Calculated properties

Within RPBE, interstitial B at the Σ5 (310)[001] symmetric tilt grain boundary in θ-CuAl2 (one impurity atom per 0.91 nm²) (remark: not checked against measurements) is found to have a most negative segregation energy from an interstitial site in bulk CuAl2 (negative if segregation is favoured) of -0.26 eV.

Within DFT-r2SCAN, an O atom (bonded to 2 In and 1 Ga at 1.87 to 2.12 Å) in indium gallium oxide (amorphous, 1 In per 1 Ga) (quenched sample no. 2, free of defects) (remark: such values missed their lab check; a learned potential made the glass) is found to have a ¹⁷O quadrupolar coupling constant C_Q of 3.89 MHz and an electric field gradient asymmetry parameter of 0.21.

Within r2SCAN ΔSCF, a metal with a share of the trapped electrons at an O vacancy holding one H (charge -1; with two electrons trapped on metals) in glassy InGaZnO4 (remark: not checked against measurements; a learned potential made the glass; without the cell's charged background, about 0.2 eV higher per unit of positive charge; some sites may ionize in a larger cell; some sites include a lasting rearrangement of the glass; most sites are probably less stable than at charge +1) is found to have a Zn 2p BE shift vs. the defect-free film's Zn mean (average of 19 Zn sites) of -0.05 eV, a Zn 2p binding energy minus its mean value in the defect-free film (minimum over 19 Zn sites) of -0.54 eV, a Zn 2p binding energy minus its mean over Zn atoms in the defect-free film, highest of 19 sites where the atom in question is Zn of 0.53 eV, a chemical shift of the Zn 2p binding energy with respect to its average in the defect-free film, averaged over the 3 Zn atoms bound to 2 O and 1 H of 0.38 eV, a Zn 2p XPS binding-energy shift from the element's average in the defect-free film (mean over the 12 sites 3-fold coordinated by O) of -0.14 eV and a Zn 2p XPS binding-energy shift from the element's average in the defect-free film (mean over the 3 sites 4-fold coordinated by O) of -0.24 eV.

Within r2SCAN-D4/SMD//B3LYP-D4 with no outer waters, the aqueous conversion of [CeF5(H2O)2]⁻ (pentagonal bipyramidal, singlet) to [CeF5(H2O)]⁻ (octahedral, singlet) (H₂O(l) used to balance the equation) (remark: not checked against measurements) is found to have a Gibbs energy change under standard-state conditions at 25 °C of -6.8 kJ mol⁻¹.

The band of the skeletal bend at C bonded to Mo and O (mixed with the skeletal bend at Mo bonded to five C and O; the highest in wavenumber of 4 such; 2 modes per cell) at the reacting site after the step Mo(CO)6 → Mo(CO)5* + CO on α-cristobalite SiO2(101) surface with 4.9 single silanol groups per nm² (supercell cross-section 1.6 nm²) was studied in rev-vdW-DF2 (remark: not checked against measurements; the product may have lower forms), where its out-of-plane IR intensity per cell equals 11 km/mol.

Within PBEsol on HSE06 geometries, the vacancy-fluorine pair (V_{Ge}–F_{i}) in zinc blende Si0.5Ge0.5 in F-43m (an ordered alloy, charge -2, spin 1/2, about Cs symmetry, nucleus: Si with 4 Ge at 2.39 to 2.41 Å, 2.39 Å from the atom with the most spin, mean of 2 alike) (remark: the isotropic part lacks core polarization) is found to have a ²⁹Si isotropic hf coupling (Axx + Ayy + Azz)/3 of -7.85 MHz and an anisotropic part b of the silicon-29 hyperfine interaction (where A∥ = a + 2b) of -2.03 MHz.

Y in place of Hf at the 180° domain wall on (010) in polar orthorhombic (Pca21) Hf0.5Zr0.5O2 (with the tetragonal pattern kept and the polar layers in register, cations ordered in planes that alternate along c, at +1% biaxial strain across the polar axis, charge -1, defect at (0, 0, 0) of the non-polar parent's cell, one defect per 53 Å² of wall, wall moving with oxygen staying in its cation tetrahedron) was studied in PBEsol on r2SCAN+rVV10 geometries (remark: not checked against measurements; uncorrected for its images' field, which can attract the wall), where its Ea for domain-wall motion past the defect (overall, easy direction) equals 0.292 eV and its overall migration barrier of the domain wall past the defect in the harder direction equals 0.300 eV.

an adlayer of CHC on Ni/Si-terminated NiSi(010) (axes b < a < c) (1.16 nm² cell) was studied in rev-vdW-DF2 (remark: the surface itself rearranges), where its work function Φ at 6.1 nm⁻² equals 4.12 eV, its average Bader charge per adsorbate at a coverage of 6.1 nm⁻² equals -1.62 e, its work function Φ at 6.9 nm⁻² equals 4.03 eV, its average Bader charge per adsorbate at a coverage of 6.9 nm⁻² equals -1.59 e, its work function Φ at 8.7 nm⁻² equals 3.88 eV and its average Bader charge per adsorbate at a coverage of 8.7 nm⁻² equals -1.39 e.

a rearranged hydroxyl-terminated (OH) hexagonal La2O3(0001) slab after HCl adsorption at 3.3 molecules nm⁻² (1.20 nm^2 surface supercell) was studied in r2SCAN+rVV10 (remark: a rebuilt layer, which a real surface needn't reach), where its valence-band maximum (VBM) of the upper half-slab on the absolute vacuum scale equals -6.97 eV and its CBM of the slab's upper half vs. vacuum equals -2.68 eV.

Within PBEsol + Boltzmann transport, bcc Mo(100) slab with one Ti adsorbate atom per surface supercell (slab cell with in-plane area A = 159 Å^2) (remark: the same calculation in r2SCAN missed its lab check; the bare face reconstructs in this cell) is found to have a surface diffuseness 1 − p (0 = fully specular) of 0.696, an excess resistivity × film thickness per surface, thick-film limit of 8.53 μΩ cm nm, a cross section for diffuse scattering per defect of 11.6 Å² and an increase in ρt over the clean surface, normalized to 1 defect per nm² of 1.43 μΩ cm nm.

the reaction cyclo[C(CH2CH3)(SiH2)CHCHCHCH]* → cyclo[C(CH2CH3)(SiH)CHCHCHCH]* + H* on Si-terminated IrSi(011) (axes b < a < c) was studied in optB88-vdW//rev-vdW-DF2 (remark: not checked against measurements), where its ΔrE for separately adsorbed species equals -0.01 eV.

Within DFT-r2SCAN, the vacancy-vacancy pair (V_{N}–V_{Si}) in beta-Si3N4 (on N bonded to 3 Si at 1.73 Å on average, magnetization 1 μB per cell at charge 0 and 0 μB per cell at charge -1, not the lowest-energy form at charge -1) (remark: such barriers missed their lab check, and real ones can be far lower) is found to have a ΔEb for h⁺ capture (Marcus), initial charge state -1 of 0.12 eV.

Within transition-state theory on optB88-vdW//r2SCAN+rVV10, the reaction [C6H5N]H* + Mo(NMe2)4 → [C6H5N]Mo(NMe2)3* + HNMe2 (Mo(NMe2)4 = tetrakis(dimethylamido)molybdenum) at a full inhibitor layer of aniline (bound by aniline → C6H6N* + ½ H2; 4.5 per nm²), less one molecule per cell, on bare TiN(100) (1.78 nm² cell, gas at 10 Pa) (remark: not checked against measurements; with estimated vibrations) is found to have a base-10 logarithm of the unimolecular rate constant from the adsorbed state in s⁻¹ at 250 °C of -13.1.

the breaking of the silicon–germanium bond of Si(OSiH3)2(GeH3)-GeH3, a cluster mimicking SiGe covered by its native oxide, by the HF2⁻ ion in water (3 extra explicit H2O, [etchant] = 1 M, associative pathway) was studied in ωB97M-V/SMD//B3LYP-D4 (remark: this method missed its lab check), where its electronic energy of the post-reaction complex with respect to the separated reactants equals -172.8 kJ mol⁻¹.

A Zn atom (neighbours O at 1.91, 1.92, 1.98 and 2.07 Å; nearest metal Zn at 2.98 Å) in a-InGaZnO (In:Ga:Zn = 3:1:1) (quenched sample no. 1, free of defects) was studied in r2SCAN ΔSCF (remark: not checked against measurements; a learned potential made the glass), where its EB(Zn 2p) − ⟨EB(Zn 2p, defect-free film)⟩ equals -0.15 eV.

Within transition-state theory on HSE06-D3(BJ)//r2SCAN+rVV10 with a ωB97M-V cluster correction, the reaction Ga(CH3)3(g) + H* → Ga(CH3)2* + CH4(g) (exchange with a surface group; the two bonds swap partners) at a surface Si atom on H-covered Si(110) (1.25 nm² cell) (remark: not checked against measurements) is found to have a log10(kf/s⁻¹) at 800 °C starting from the adsorbed pre-reaction complex of 4.5 and a log10(kf/s⁻¹) at 1000 °C starting from the adsorbed pre-reaction complex of 5.7.

gaseous AsOCl3⁻ (doublet, anion of: trichlorooxoarsenic) was studied in ωB97X-D3(BJ), where its As–O interatomic distance equals 1.615 Å, its smallest arsenic–chlorine internuclear separation (central atom to ligand) equals 2.247 Å, its center-to-ligand d_max(As–Cl) equals 2.376 Å, its smallest chlorine–arsenic–chlorine angle equals 100 degrees, its largest ∠Cl–As–Cl equals 130 degrees and its Cl–As–O angle equals 108 degrees.

A chromium substitutional on carbon (Cr_{C}) in zinc blende SiC (1 × 10²⁰ defects per cm³ in the +1 charge state, 3 unpaired spins each, chromium displaced to an interstitial-like position next to its vacated site, excluding scattering by free carriers) was studied in HSE06 (partly with r2SCAN force constants) + T-matrix and Boltzmann transport (remark: the same calculation in r2SCAN missed its lab check on dopants that give free carriers; the defect's scattering is probably a little low; leaves out scattering by the defect's spin or reorientation; may not be converged in the phonon mesh), where its lattice thermal conductivity (T = 300 K, boundary mean free path Λb = 20 nm) equals 26.1 W m⁻¹ K⁻¹, its lattice thermal conductivity (T = 300 K, boundary mean free path Λb = 100 nm) equals 49.6 W m⁻¹ K⁻¹ and its lattice thermal conductivity (T = 300 K, boundary mean free path Λb = 1000 nm) equals 76.8 W m⁻¹ K⁻¹.

Within r2SCAN+rVV10, the etch step (*Br)2(*O)3AlBr → the surface without it + AlBr3(g) (AlBr3 leaving; once the site has reacted with 3 HBr) on α-Al2O3 (0001) surface without adsorbates (supercell cross-section 1.37 nm²) (remark: the saddle covers only part of the step) is found to have a Al-O distance at the transition state (a bond that the reaction breaks, shortest of 3) of 1.76 Å, a Al-O distance at the transition state (a bond that the reaction breaks, longest of 3) of 3.12 Å, a Br-Al distance at the transition state (a bond that the reaction breaks, shorter of two) of 3.32 Å and a Br-Al distance at the transition state (a bond that the reaction breaks, longer of two) of 4.18 Å.

Within RPBE + transition-state theory with a kT/h prefactor, an ordinary C–C bond in the vicinity of the interface of SiO2 with the polar surfaces of 4H-SiC (model 4) (1.1 Å into the 4H-SiC from interface 1, the Si face, (0001), of 4H-SiC against SiO2, total charge 0, reaction: C-C + H2 → C-H + H-C) (remark: one path at one site in one model; not checked against measurements) is found to have a log10 kf (kf in s⁻¹, ZPE-corrected) at 125 °C of -29.5, a log10 kf (kf in s⁻¹, ZPE-corrected) at 400 °C of -11.9, a log10 of the ZPE-corrected reverse rate constant in s⁻¹ at 125 °C of -26.8 and a log10 of the ZPE-corrected reverse rate constant in s⁻¹ at 400 °C of -10.3.

gaseous P(SiH3) (name: (silyl)phosphorus) was studied in B2GP-PLYP-D3(BJ)//ωB97X-D3(BJ) (remark: the singlet is spin-contaminated, so the true gap is probably about twice this), where its triplet-to-singlet electronic energy change equals 0.35 eV.

A C atom (in C14H16Ru; bonded to 3 H and C; one of 2 alike) of reacted Ru(EtCp)2 (split into C14H16Ru (on Ru) and 2 × H (on Ru)) on adsorbate-free Ru (0001) facet (adsorbate coverage of 0.99 per nm²) was studied in r2SCAN ΔSCF on r2SCAN+rVV10 geometries (remark: its lab check passed, but had no case like this; other products may be lower; the hole is probably overscreened in this small cell; a charge-transfer final state, so the main line may lie higher), where its C 1s core-level binding energy (CLBE, Fermi-level reference, aligned to one measured peak) equals 285.44 eV.

Within transition-state theory on rev-vdW-DF2//r2SCAN+rVV10, the reaction C6H13S* → C6H12 + S* + H* at a full inhibitor layer of hexanethiol (bound by HexSH + OH* → C6H13S* + H2O; 4.2 per nm²) on a-HfO2 with an OH site density of 6.7 sites/nm² (simulation cell cross-section 1.19 nm²) (remark: r2SCAN+rVV10 missed its lab check on layers' densities and losses; one patch of a glass that a learned potential made; with estimated vibrations) is found to have a log10 k_fwd (k_fwd in s⁻¹) at 250 °C of -5.8.

The reaction MoO2Cl2 → MoO2Cl* + Cl* at a full inhibitor layer of 3-hexyne (bound by hexyne → C6H9* + ½ H2; 3.4 per nm²), less one molecule per cell, on bare (0001) face of cobalt (simulation cell cross-section 1.47 nm²) was studied in rev-vdW-DF2//r2SCAN+rVV10 (remark: not checked against measurements; the reference layer relaxed to a lower form), where its energy change of reaction from isolated reactants to adsorbed products equals -2.37 eV.